* α-alumina, Si_Al–Cl_O complex, in its lowest form at each charge: HSE06 (remark: the supercell may bias an open shell's anisotropy; not checked against measurements) change in formation energy per unit tensile biaxial strain in the (001) plane for charge state -1 with the Fermi level at the valence band maximum -736 meV/%, rate of change of the formation energy with uniaxial-stress tensile strain along [100], q = -1, Fermi energy at the valence band edge, lowest value over orientations -319 meV/%, max ∂E_form/∂ε for [100] uniaxial stress, tension positive, maximum taken over orientations, charge state q = -1, εF = VBM -203 meV/%
* HfO2 (space group Pca21), Sr on Hf's site next to Sr on Hf's site, in its lowest form at each charge: DD-r2SCAN (remark: the supercell may bias an open shell's anisotropy; not checked against measurements) change in formation energy per unit tensile biaxial strain in the (001) plane for charge state -1 with the Fermi level at the valence band maximum -473 meV/%, ∂E_form/∂ε for [100] uniaxial loading with free lateral relaxation, tensile strain positive, charge -1, Fermi energy at the VBM -102 meV/%
* β-gallium oxide (space group C2/m), Hf_Ga–Fe_Ga complex, in its lowest form at each charge: DD-r2SCAN (remark: the supercell may bias an open shell's anisotropy; not checked against measurements) change in formation energy per unit tensile biaxial strain in the (001) plane for charge state +1 with the Fermi level at the valence band maximum -163 meV/%, ∂E_form/∂ε for [100] uniaxial loading with free lateral relaxation, tensile strain positive, charge +1, Fermi energy at the VBM -34 meV/%
* α-quartz silica, Hf_Si–Hf_Si complex, in its lowest form at each charge: DD-r2SCAN (remark: the supercell may bias an open shell's anisotropy; depends on the cell's size; not checked against measurements) change in formation energy per unit tensile biaxial strain in the (001) plane for charge state +1 with the Fermi level at the valence band maximum -100 meV/%, rate of change of the formation energy with uniaxial-stress tensile strain along [100], q = +1, Fermi energy at the valence band edge, lowest value over orientations -81 meV/%, max ∂E_form/∂ε for [100] uniaxial stress, tension positive, maximum taken over orientations, charge state q = +1, εF = VBM 0 meV/%